We ran MACE-MPA-0+D3(BJ) (machine-learned potential) on NaIrS2 (R-3m) and found that its shear modulus (Hill average) is 44.81 GPa, its Young's modulus (Hill average) is 113.2 GPa, its elastic constant C11 is 209.3 GPa, its elastic constant C12 is 66.92 GPa, its elastic constant C13 is 45.24 GPa and its elastic constant C33 is 76.73 GPa. In experiments on Ga2O3 (β, C2/m), the shear modulus is 88 GPa (298 K, Voigt average of measured single-crystal stiffnesses) and the Young's modulus is 261 GPa (single crystal, nanomechanical resonators). When Ga2O3 (R-3) is calculated with r²SCAN, the shear modulus (Hill average) is 94.07 GPa, the Young's modulus (Hill average) is 241.6 GPa, the elastic constant C11 is 396.6 GPa, the elastic constant C12 is 157.8 GPa and the elastic constant C13 is 93.41 GPa. We ran PBEsol+D3 on InAlN2 (R3m) (+0.8% biaxial strain in the (10-10) plane) and found that its energy relative to the unstrained cell is 1.540 meV/atom and its mean in-plane stress, positive in tension is 2.387 GPa. When AgInTe2 (I-42d) (+0.75% uniaxial strain along [110]) is calculated with HSE06, the mean transverse strain is -0.241 %. We ran HSE06 on Ir2PdLi3 (Cmmm) and found that its volume is 12.3 Å³ per atom. When LaWN2 (P4/mmm) is calculated with r2SCAN+SOC, the energy of formation is -1.17 eV per atom. We ran N12 on Ta2SiB (P63/mmc) and found that its density of states within about 0.2 eV of the Fermi level is 0.428 states/eV per atom. When RhCuAl3 (I4mm) is calculated with optB88-vdW, the volume is 14.2 Å³ per atom.